Relaxed structures from a DFT study of Sn on Ga's site at the Ga core of the 30° Shockley partial in GaAs (F-43m)

They can include metastable forms and reference structures, such as a clean host or a free molecule. Learned potentials proposed many of the starting structures, and made any amorphous part.

The defect in the perfect supercell (As288Ga287Sn, charge +1), relaxed in r2SCAN:
576
Lattice="20.8284 -19.6372 0 20.8284 19.6372 0 0 0 16.0337" pbc="T T T"
As 20.831 -17.18 0
Ga 23.146 -16.364 0.001
As 16.201 -13.907 0
As 23.142 -13.91 0
Ga 18.516 -13.09 0
Ga 25.455 -13.095 0.001
As 11.572 -10.637 0
As 18.514 -10.636 0
As 25.452 -10.639 0.001
Ga 13.886 -9.819 0
Ga 20.827 -9.818 0
Ga 27.763 -9.825 0.006
As 13.886 -7.365 0
As 20.826 -7.364 0
As 27.747 -7.367 0.006
Ga 9.259 -6.547 0
Ga 16.199 -6.547 0
Ga 23.137 -6.544 0.001
Ga 30.044 -6.529 0.045
As 9.258 -4.093 0
As 16.2 -4.092 0
As 23.139 -4.09 0
As 30.073 -4.081 0.003
As 37.038 -4.081 0.009
Ga 4.633 -3.273 0
Ga 11.572 -3.276 0
Ga 18.512 -3.274 0
Ga 25.45 -3.268 0.002
Ga 32.371 -3.238 0.046
As 4.631 -0.819 0
As 11.572 -0.821 0
As 18.513 -0.819 0
As 25.454 -0.816 0.001
As 32.396 -0.794 0.006
As 39.348 -0.812 0.001
Ga 0.008 0.004 0.001
Ga 6.945 -0.003 0
Ga 13.886 -0.005 0
Ga 20.826 0 0
Ga 27.765 0.006 0.002
Ga 34.718 0.01 0.006
As 6.942 2.451 0
As 13.886 2.451 0
As 20.828 2.455 0
As 27.77 2.458 0
As 34.716 2.461 0.001
Ga 9.257 3.265 0.001
Ga 16.2 3.265 0
Ga 23.141 3.274 0
Ga 30.082 3.278 0.001
Ga 37.032 3.278 0.001
As 9.254 5.721 0.001
As 16.202 5.722 0.001
As 23.143 5.728 0
As 30.085 5.73 0
Ga 11.569 6.527 0.002
Ga 18.516 6.54 0
Ga 25.457 6.546 0
Ga 32.4 6.547 0
As 11.565 8.988 0.008
As 18.519 8.997 0.001
As 25.458 9.001 0
Ga 13.89 9.757 0.009
Ga 20.835 9.818 0
Ga 27.773 9.819 0
As 20.835 12.273 0.002
As 27.773 12.273 0
Ga 16.26 13.108 0.009
Ga 23.151 13.093 0
As 23.147 15.547 0.001
Ga 18.532 16.373 0.002
As 13.954 12.225 0.117
Ga 19.675 -16.362 2.005
As 19.672 -13.909 2.005
As 26.613 -13.912 2.005
Ga 15.044 -13.09 2.005
Ga 21.986 -13.092 2.005
As 15.043 -10.637 2.004
As 21.984 -10.637 2.005
As 28.923 -10.641 2.007
Ga 10.415 -9.819 2.004
Ga 17.357 -9.818 2.004
Ga 24.296 -9.819 2.006
As 10.416 -7.365 2.004
As 17.356 -7.364 2.004
As 24.29 -7.365 2.006
As 31.234 -7.369 2.014
Ga 12.729 -6.547 2.004
Ga 19.669 -6.545 2.004
Ga 26.598 -6.542 2.014
As 5.788 -4.092 2.004
As 12.729 -4.093 2.004
As 19.669 -4.091 2.004
As 26.607 -4.088 2.006
As 33.56 -4.081 2.014
Ga 8.103 -3.275 2.004
Ga 15.043 -3.275 2.004
Ga 21.982 -3.271 2.005
Ga 28.915 -3.263 2.014
Ga 35.877 -3.261 2.013
As 1.161 -0.817 2.005
As 8.101 -0.82 2.005
As 15.043 -0.821 2.004
As 21.984 -0.817 2.004
As 28.924 -0.812 2.006
As 35.874 -0.811 2.007
Ga 3.476 0 2.005
Ga 10.415 -0.005 2.004
Ga 17.356 -0.003 2.004
Ga 24.296 0.003 2.005
Ga 31.234 0.015 2.014
Ga 38.192 0.006 2.006
As 3.473 2.454 2.005
As 10.414 2.45 2.005
As 17.357 2.452 2.005
As 24.298 2.456 2.004
As 31.241 2.464 2.006
As 38.188 2.458 2.005
Ga 5.787 3.27 2.005
Ga 12.728 3.264 2.005
Ga 19.671 3.271 2.004
Ga 26.611 3.276 2.005
Ga 33.557 3.278 2.006
As 12.728 5.721 2.007
As 19.672 5.726 2.005
As 26.614 5.729 2.004
As 33.558 5.73 2.005
Ga 8.098 6.539 2.006
Ga 15.045 6.528 2.009
Ga 21.987 6.545 2.004
Ga 28.928 6.548 2.004
As 15.052 8.985 2.018
As 21.988 9 2.005
As 28.929 9.001 2.004
Ga 10.406 9.81 2.013
Ga 17.366 9.813 2.005
Ga 24.303 9.819 2.004
As 17.375 12.27 2.018
As 24.304 12.273 2.005
Ga 19.69 13.095 2.009
Ga 26.618 13.091 2.004
As 19.678 15.549 2.007
Ga 21.994 16.367 2.005
Ga 33.534 -6.529 2.056
As 20.83 -17.181 4.009
Ga 23.145 -16.364 4.009
As 16.201 -13.909 4.009
As 23.143 -13.91 4.009
Ga 18.515 -13.091 4.009
Ga 25.456 -13.093 4.009
As 11.572 -10.636 4.008
As 18.514 -10.637 4.008
As 25.454 -10.638 4.009
Ga 13.887 -9.819 4.008
Ga 20.827 -9.818 4.009
Ga 27.765 -9.82 4.011
As 13.886 -7.365 4.008
As 20.824 -7.364 4.009
As 27.764 -7.364 4.01
Ga 9.26 -6.547 4.008
Ga 16.199 -6.547 4.008
Ga 23.135 -6.544 4.011
Ga 30.073 -6.54 4.018
As 9.258 -4.093 4.008
As 16.199 -4.093 4.008
As 23.138 -4.09 4.009
As 30.081 -4.088 4.011
As 37.033 -4.087 4.012
Ga 4.633 -3.272 4.009
Ga 11.572 -3.276 4.008
Ga 18.512 -3.274 4.008
Ga 25.449 -3.268 4.011
Ga 32.391 -3.262 4.018
As 4.631 -0.818 4.009
As 11.572 -0.821 4.009
As 18.514 -0.82 4.008
As 25.453 -0.815 4.009
As 32.399 -0.811 4.01
As 39.346 -0.815 4.009
Ga 0.005 0.003 4.009
Ga 6.945 -0.002 4.009
Ga 13.886 -0.005 4.008
Ga 20.826 0 4.008
Ga 27.765 0.006 4.011
Ga 34.714 0.007 4.011
As 6.943 2.453 4.009
As 13.886 2.451 4.009
As 20.828 2.455 4.008
As 27.769 2.459 4.009
As 34.715 2.459 4.009
Ga 9.257 3.268 4.009
Ga 16.201 3.265 4.01
Ga 23.141 3.274 4.008
Ga 30.082 3.28 4.011
Ga 37.03 3.276 4.009
As 9.256 5.724 4.009
As 16.203 5.72 4.012
As 23.143 5.728 4.008
As 30.085 5.732 4.009
Ga 11.569 6.538 4.01
Ga 18.516 6.542 4.009
Ga 25.457 6.547 4.008
Ga 32.4 6.548 4.009
As 11.569 8.996 4.011
As 18.518 8.998 4.011
As 25.458 9.001 4.008
Ga 13.882 9.812 4.013
Ga 20.833 9.818 4.009
Ga 27.773 9.819 4.008
As 13.892 12.269 4.022
As 20.837 12.273 4.012
As 27.774 12.273 4.008
Ga 16.206 13.098 4.013
Ga 23.152 13.093 4.01
As 23.147 15.547 4.009
Ga 18.521 16.37 4.01
Ga 19.674 -16.363 6.013
As 19.672 -13.909 6.013
As 26.613 -13.911 6.013
Ga 15.044 -13.09 6.013
Ga 21.986 -13.092 6.013
As 15.043 -10.637 6.013
As 21.984 -10.637 6.013
As 28.925 -10.639 6.013
Ga 10.415 -9.819 6.013
Ga 17.357 -9.819 6.013
Ga 24.296 -9.818 6.013
Ga 31.236 -9.821 6.013
As 10.415 -7.365 6.013
As 17.355 -7.365 6.013
As 24.295 -7.364 6.013
As 31.24 -7.365 6.013
Ga 12.73 -6.547 6.013
Ga 19.667 -6.545 6.013
Ga 26.605 -6.543 6.013
Ga 33.55 -6.54 6.013
As 5.789 -4.092 6.013
As 12.729 -4.093 6.013
As 19.669 -4.091 6.013
As 26.609 -4.089 6.013
As 33.557 -4.088 6.013
Ga 8.103 -3.274 6.013
Ga 15.043 -3.276 6.013
Ga 21.981 -3.271 6.013
Ga 28.919 -3.266 6.013
Ga 35.872 -3.266 6.013
As 1.16 -0.817 6.013
As 8.101 -0.82 6.013
As 15.043 -0.821 6.013
As 21.983 -0.817 6.013
As 28.925 -0.814 6.013
As 35.873 -0.814 6.013
Ga 3.475 0 6.013
Ga 10.415 -0.004 6.013
Ga 17.357 -0.005 6.013
Ga 24.295 0.003 6.013
Ga 31.238 0.008 6.013
Ga 38.189 0.004 6.013
As 17.358 2.45 6.013
As 3.473 2.454 6.013
As 10.414 2.451 6.013
As 24.298 2.457 6.013
As 31.241 2.46 6.013
As 38.187 2.457 6.013
Ga 5.787 3.271 6.013
Ga 12.728 3.267 6.013
Ga 19.671 3.271 6.013
Ga 26.611 3.276 6.013
Ga 33.556 3.277 6.013
As 12.728 5.723 6.013
As 19.673 5.726 6.013
As 26.613 5.73 6.013
As 33.558 5.729 6.013
Ga 8.098 6.542 6.013
Ga 15.042 6.538 6.013
Ga 21.987 6.545 6.013
Ga 28.927 6.549 6.013
As 15.045 8.996 6.013
As 21.988 9 6.013
As 28.929 9.002 6.013
Ga 17.359 9.818 6.013
Ga 24.304 9.819 6.013
As 17.363 12.273 6.013
As 24.306 12.273 6.013
Ga 19.679 13.095 6.013
Ga 26.62 13.092 6.013
As 19.675 15.548 6.013
Ga 21.992 16.367 6.013
As 20.83 -17.181 8.017
Ga 23.145 -16.364 8.017
As 16.201 -13.909 8.017
As 23.143 -13.91 8.017
Ga 18.515 -13.091 8.017
Ga 25.456 -13.093 8.016
As 11.572 -10.636 8.017
As 18.514 -10.637 8.017
As 25.454 -10.638 8.016
Ga 13.887 -9.819 8.017
Ga 20.827 -9.819 8.016
Ga 27.765 -9.82 8.014
As 13.886 -7.365 8.017
As 20.824 -7.364 8.016
As 27.765 -7.364 8.015
Ga 9.26 -6.547 8.017
Ga 16.199 -6.547 8.017
Ga 23.135 -6.544 8.015
Ga 30.073 -6.54 8.008
As 9.259 -4.093 8.017
As 16.199 -4.093 8.017
As 23.138 -4.09 8.016
As 30.081 -4.088 8.015
As 37.033 -4.087 8.014
Ga 4.633 -3.272 8.017
Ga 11.572 -3.276 8.017
Ga 18.512 -3.274 8.017
Ga 25.449 -3.268 8.015
Ga 32.391 -3.262 8.008
As 4.631 -0.819 8.017
As 11.572 -0.821 8.017
As 18.514 -0.82 8.017
As 25.453 -0.815 8.016
As 32.399 -0.811 8.015
As 39.346 -0.815 8.016
Ga 0.005 0.003 8.017
Ga 6.945 -0.002 8.017
Ga 13.886 -0.005 8.017
Ga 20.826 0 8.017
Ga 27.765 0.006 8.015
Ga 34.714 0.007 8.015
As 6.943 2.453 8.017
As 13.886 2.45 8.016
As 20.828 2.455 8.017
As 27.769 2.459 8.017
As 34.715 2.458 8.016
Ga 9.257 3.268 8.017
Ga 16.201 3.264 8.015
Ga 23.141 3.274 8.017
Ga 30.082 3.28 8.015
Ga 37.03 3.276 8.016
As 9.256 5.724 8.016
As 16.203 5.72 8.013
As 23.143 5.728 8.017
As 30.085 5.732 8.016
Ga 11.569 6.538 8.015
Ga 18.516 6.542 8.016
Ga 25.457 6.547 8.017
Ga 32.4 6.548 8.017
As 11.57 8.995 8.014
As 18.518 8.998 8.015
As 25.458 9.001 8.017
Ga 13.882 9.811 8.012
Ga 20.834 9.818 8.016
Ga 27.773 9.819 8.017
As 13.892 12.269 8.003
As 20.837 12.273 8.013
As 27.774 12.273 8.017
Ga 16.206 13.098 8.012
Ga 23.152 13.093 8.015
As 23.147 15.547 8.016
Ga 18.521 16.37 8.016
Ga 19.675 -16.362 10.021
As 19.672 -13.909 10.021
As 26.613 -13.912 10.021
Ga 15.044 -13.09 10.021
Ga 21.986 -13.092 10.02
As 15.043 -10.637 10.021
As 21.984 -10.637 10.021
As 28.923 -10.641 10.018
Ga 10.415 -9.819 10.021
Ga 17.357 -9.818 10.021
Ga 24.296 -9.819 10.019
As 10.416 -7.365 10.021
As 17.356 -7.364 10.021
As 24.29 -7.365 10.019
As 31.235 -7.369 10.011
Ga 12.729 -6.547 10.021
Ga 19.669 -6.545 10.021
Ga 26.598 -6.542 10.011
Ga 33.534 -6.529 9.97
As 5.788 -4.092 10.021
As 12.729 -4.093 10.021
As 19.67 -4.091 10.021
As 26.607 -4.088 10.019
As 33.56 -4.081 10.012
Ga 8.103 -3.275 10.021
Ga 15.043 -3.275 10.021
Ga 21.982 -3.271 10.021
Ga 28.916 -3.263 10.012
Ga 35.877 -3.261 10.012
As 1.161 -0.817 10.02
As 8.101 -0.82 10.021
As 15.043 -0.821 10.021
As 21.984 -0.817 10.021
As 28.924 -0.812 10.02
As 35.874 -0.812 10.019
Ga 3.476 0 10.021
Ga 10.415 -0.005 10.021
Ga 17.356 -0.003 10.021
Ga 24.296 0.003 10.02
Ga 31.234 0.015 10.012
Ga 38.191 0.006 10.02
As 3.473 2.454 10.021
As 10.414 2.45 10.02
As 17.357 2.452 10.021
As 24.298 2.456 10.021
As 31.241 2.464 10.019
As 38.188 2.458 10.021
Ga 5.787 3.27 10.021
Ga 12.728 3.264 10.02
Ga 19.671 3.271 10.021
Ga 26.611 3.276 10.021
Ga 33.557 3.278 10.019
As 12.729 5.721 10.018
As 19.672 5.726 10.021
As 26.614 5.729 10.021
As 33.558 5.73 10.021
Ga 8.098 6.539 10.019
Ga 15.045 6.527 10.016
Ga 21.987 6.545 10.021
Ga 28.928 6.548 10.021
As 15.052 8.985 10.007
As 21.988 9 10.021
As 28.929 9.001 10.021
Ga 10.406 9.81 10.012
Ga 17.366 9.813 10.02
Ga 24.303 9.819 10.021
As 17.375 12.27 10.008
As 24.304 12.273 10.021
Ga 19.69 13.095 10.016
Ga 26.618 13.091 10.021
As 19.678 15.548 10.019
Ga 21.994 16.367 10.02
As 13.954 12.225 11.908
As 20.831 -17.18 12.025
Ga 23.146 -16.364 12.025
As 16.201 -13.907 12.025
As 23.142 -13.91 12.025
Ga 18.516 -13.09 12.025
Ga 25.455 -13.095 12.024
As 11.572 -10.637 12.025
As 18.514 -10.636 12.025
As 25.452 -10.639 12.024
Ga 13.886 -9.819 12.025
Ga 20.827 -9.818 12.025
Ga 27.763 -9.825 12.02
As 13.886 -7.365 12.025
As 20.826 -7.364 12.025
As 27.748 -7.367 12.019
Ga 9.259 -6.547 12.025
Ga 16.199 -6.547 12.025
Ga 23.137 -6.544 12.024
Ga 30.044 -6.53 11.98
As 9.258 -4.093 12.025
As 16.2 -4.092 12.025
As 23.139 -4.09 12.025
As 30.073 -4.082 12.023
As 37.038 -4.081 12.017
Ga 4.634 -3.273 12.025
Ga 11.572 -3.276 12.025
Ga 18.512 -3.274 12.025
Ga 25.45 -3.268 12.023
Ga 32.372 -3.239 11.981
As 4.631 -0.819 12.025
As 11.572 -0.821 12.025
As 18.513 -0.819 12.025
As 25.454 -0.816 12.025
As 32.396 -0.794 12.019
As 39.348 -0.813 12.024
Ga 0.008 0.004 12.025
Ga 6.945 -0.003 12.025
Ga 13.886 -0.005 12.025
Ga 20.826 0 12.025
Ga 27.765 0.006 12.024
Ga 34.718 0.01 12.02
As 6.942 2.451 12.025
As 13.886 2.451 12.025
As 20.828 2.455 12.025
As 27.77 2.458 12.025
As 34.716 2.461 12.024
Ga 9.257 3.265 12.024
Ga 16.2 3.265 12.025
Ga 23.141 3.274 12.025
Ga 30.082 3.278 12.025
Ga 37.032 3.277 12.024
As 9.254 5.721 12.024
As 16.202 5.721 12.023
As 23.143 5.728 12.025
As 30.085 5.73 12.025
Ga 11.569 6.527 12.023
Ga 18.516 6.54 12.025
Ga 25.457 6.546 12.025
Ga 32.4 6.547 12.025
As 11.565 8.988 12.017
As 18.519 8.997 12.024
As 25.458 9.001 12.025
Ga 13.89 9.756 12.016
Ga 20.835 9.818 12.025
Ga 27.773 9.819 12.025
As 20.835 12.273 12.024
As 27.773 12.273 12.025
Ga 16.26 13.108 12.016
Ga 23.151 13.093 12.025
As 23.147 15.546 12.025
Ga 18.531 16.373 12.024
Ga 19.678 -16.359 14.03
As 19.673 -13.906 14.03
As 26.608 -13.916 14.03
Ga 15.044 -13.09 14.03
Ga 21.987 -13.09 14.03
As 28.909 -10.653 14.029
As 15.043 -10.637 14.03
As 21.985 -10.636 14.03
Ga 10.415 -9.819 14.03
Ga 17.357 -9.819 14.03
Ga 24.297 -9.819 14.03
As 10.415 -7.365 14.03
As 17.356 -7.364 14.03
As 24.294 -7.364 14.03
As 31.104 -7.412 14.03
Ga 12.729 -6.547 14.03
Ga 19.669 -6.545 14.03
Ga 26.602 -6.54 14.029
Sn 33.555 -6.544 14.03
As 5.788 -4.092 14.03
As 12.729 -4.093 14.03
As 19.67 -4.091 14.03
As 26.607 -4.088 14.03
As 33.557 -3.944 14.03
Ga 8.103 -3.275 14.03
Ga 15.043 -3.275 14.03
Ga 21.982 -3.271 14.03
Ga 28.914 -3.262 14.03
Ga 35.926 -3.239 14.03
As 1.16 -0.817 14.03
As 8.101 -0.821 14.03
As 15.043 -0.821 14.03
As 21.984 -0.817 14.03
As 28.924 -0.812 14.03
As 35.881 -0.795 14.03
Ga 3.476 -0.001 14.03
Ga 10.415 -0.005 14.03
Ga 17.356 -0.003 14.03
Ga 24.296 0.002 14.03
Ga 31.234 0.01 14.03
Ga 38.201 0.014 14.03
As 3.471 2.453 14.03
As 10.414 2.45 14.029
As 17.357 2.452 14.03
As 24.298 2.456 14.03
As 31.241 2.461 14.03
As 38.19 2.464 14.03
Ga 5.785 3.266 14.03
Ga 12.728 3.263 14.029
Ga 19.671 3.27 14.03
Ga 26.611 3.275 14.03
Ga 33.557 3.277 14.03
As 12.728 5.721 14.029
As 19.672 5.726 14.029
As 26.614 5.729 14.03
As 33.558 5.729 14.03
Ga 8.093 6.527 14.029
Ga 15.044 6.527 14.029
Ga 21.987 6.545 14.029
Ga 28.928 6.547 14.03
As 15.053 8.989 14.029
As 21.988 9 14.03
As 28.929 9.001 14.03
Ga 10.4 9.757 14.029
Ga 17.37 9.81 14.029
Ga 24.303 9.819 14.03
As 17.371 12.268 14.03
As 24.304 12.273 14.029
Ga 19.689 13.096 14.03
Ga 26.618 13.091 14.029
As 19.677 15.549 14.03
Ga 21.994 16.367 14.03
